Calculated properties

* InGaSe2 (P63mc), (0001) surface: r²SCAN+rVV10 E_surf 0.1 J/m2
* HfOsTe (F-43m), (100) surface: r²SCAN+rVV10 E_surf 2.1 J/m2